{"compound": "GeP", "space_group": "Cmc21", "method": "r2SCAN+rVV10", "avg. Bader charge (Ge) [e]": 0.51, "avg. Bader charge (P) [e]": -0.51}
{"compound": "KAgHfF6", "space_group": "P312", "method": "DFT-r2SCAN", "volume [Å^3/atom]": 18.4}